At the rMS-RPBEl level, a hexagonal Hf6PtTe2(10-10) slab (P-62m, no. 189) (d_slab = 13.2 Å) (remark: doubtful: it includes the strain energy of another functional's geometry) shows a surface energy of 1.28 J/m2.
According to HLE17, a Cd dopant on a Ga site (CdGa) (5-fold site) in tetragonal CaNiGa6 (P4/mmm, no. 123) (1-in-24 replacement) (remark: doubtful: the average over energy may be far from the value at the Fermi level itself, and can even change the other way) has a density of states within about 0.4 eV of the Fermi level of 0.287 states/eV per atom.
At the PBEsol level, a monoclinic Ag2Pd3Sn(010) slab (C2/m, no. 12) (d_slab = 8.3 Å) shows a density of states within about 0.2 eV of the Fermi level of 0.416 states/eV per atom.
At the SCAN+rVV10 level, a Cu dopant on a Be site (CuBe) in orthorhombic Fr2BeSe2 (Ibam, no. 72) (1-in-6 replacement) (remark: doubtful: it includes the strain energy of another functional's geometry) shows a substitution energy of 1.68 eV.
At the MACE-MPA-0 (machine-learned potential) level, a neutral O vacancy defect (VO) in cubic LaTa4O12 (Im-3m, no. 229) (34-atom cell, μi = μi(pure element)) shows a defect formation energy of 1.14 eV.
According to vdW-DF-cx, a monoclinic NaAuSe2(010) slab (P21/c, no. 14) (d_slab = 8.4 Å) (remark: doubtful: it includes the strain energy of another functional's geometry) has a surface energy of 0.67 J/m2.
According to PBEsol, a cubic CaTl3(311) slab (Pm-3m, no. 221) (d_slab = 5.7 Å) has a work function of 3.43 eV.
At the r2SCAN+D3(BJ) level, a potassium substitutional on rubidium in Cl$_{4}$F$_{2}$PdRb$_{2}$ (#12) (sublattice concentration 1/8) shows a theoretical widest gap near the Fermi level of 1.523 eV and a theoretical gap between filled and empty levels of 1.523 eV.
According to r2SCAN+D3(BJ)-ATM, tetragonal Zr2AsN (P4/mmm, no. 123) (remark: doubtful: the cell and its end members may not have kept one structure) has an energy of mixing from ZrN and ZrAs in the Fm-3m structure of 583.4 meV/atom.
At the PBEsol level, Y3ScGeBiTe2 (Pm) shows a longitudinal speed of sound in a polycrystal of 4.233 km/s, a transverse speed of sound in a polycrystal of 2.437 km/s and an elastic Debye temperature of 268.4 K.
At the r2SCAN level, a Ga dopant on a Pd site (GaPd) (site 1 of 4) in rhombohedral Pd20Te7 (R-3, no. 148) (1-in-20 replacement) shows a density of states within about 0.4 eV of the Fermi level of 0.421 states/eV per atom.
At the PBEsol level, a tetragonal Ba2ScO4(100) slab (I4/mmm, no. 139) (d_slab = 6.2 Å) shows a density of states within about 0.2 eV of the Fermi level of 1.074 states/eV per atom.